First-principles data

crystal & case & method & remark & Al-C bond length within the adsorbate [Å] & C-H bond length within the adsorbate [Å] \\
\hline
adsorbed Al(CH$_{3}$)$_{2}$ on Al$_{3}$Sc(111) (mixed Al/Sc termination, Br precoverage 8.6 nm⁻²) & 1.16 nm² cell & rev-vdW-DF2 & the layer rearranges into a higher form than its reference, and a lower one may exist; an adsorbed state may be short-lived & 1.96 & 1.10 \\